DFT results

Crystal & Theory & Result \\
\hline
film of orthorhombic P (010) on cubic Cu$_3$NbSe$_4$ (110) & r²SCAN+rVV10 & work per unit area to separate the interface into two free surfaces 0.492 J/m^2; shortest nearest-neighbour distance across the interface 2.24 angstrom; interface dipole potential -0.267 eV \\
Au in Ag at 650 K & r2SCAN & grain boundary segregation free energy -0.075 eV; GB segregation energy at the energetically preferred site -0.073 eV; volume change per solute atom 0.170 Å3 \\